Simulation summary

Q: What does r2SCAN+D3(BJ) give for CdI2-type silicon disulfide (space group P-3m1) (uniaxial [11-20] strain of +0.5%)?
A: The lowest optical phonon frequency at Γ (imaginary shown as negative) is 240.6 cm^-1.